Calculated properties

In3NAsSb (Cm); DFT-LDA (remark: doubtful: it includes the strain energy of another functional's geometry); energy difference ΔE with respect to the Cm arrangement having 33% dissimilar-atom pairs -0.682 meV/atom